When a Ta1 Ti2(10-11) slab in P6/mmm (slab thickness = 4.5 Å) is calculated with DFT-HSE06 (remark: doubtful: a label or description may not fit the structure that was computed), the E<sub>vac</sub> − E<sub>F</sub> is 4.50 eV.
We ran DFT-PBEsol on an Al3 Mn1(1 0 0) slab in P4<sub>2</sub>/mnm (slab thickness = 15.5 Å) and found that its E<sub>vac</sub> − E<sub>F</sub> is 4.11 eV.
When an Ag3 Mg3 Zn2(1 0 0) slab in Immm (slab thickness = 8.3 Å) is calculated with HSEsol, the E<sub>vac</sub> − E<sub>F</sub> is 3.72 eV.
When a Rh5 Sc4 Zr1(1 1 0) slab in P4/mmm (slab thickness = 9.1 Å) is calculated with DFT-r2SCAN, the E<sub>vac</sub> − E<sub>F</sub> is 4.05 eV.
We ran DFT-PBEsol on the (101) surface of Sr2BiF2 in I4/mmm (3.9 Å film) and found that its E<sub>vac</sub> − E<sub>F</sub> is 2.96 eV.
When the (001) surface of NiVO4 in C2/m (12.0 Å film) is calculated with DFT-r2SCAN (remark: doubtful), the E<sub>vac</sub> − E<sub>F</sub> is 6.85 eV.
We ran MS-PBEl on the (100) surface of TaCoNi2 in I-4m2 (3.6 Å film) and found that its E<sub>vac</sub> − E<sub>F</sub> is 4.19 eV.
We ran DFT-r2SCAN on a (11-20)-cut slab of vanadium(II) oxide (roughly 9 Å in thickness, outermost O sites occupied by S) (remark: doubtful: the cells may be in different spin or electronic states, so their differences needn't come from the stated change) and found that its E<sub>vac</sub> − E<sub>F</sub> is 4.32 eV.